formula  symmetry  functional  DMFT instantaneous local magnetic moment [μ_B]  local magnetic moment at long times in dynamical mean-field theory [μ_B]  computed paramagnetic-phase band gap from dynamical mean-field theory [eV]
Sr2HfRuO6  I4/m  PBEsol+DMFT at 600 K, paramagnetic  2.055  1.71  0.5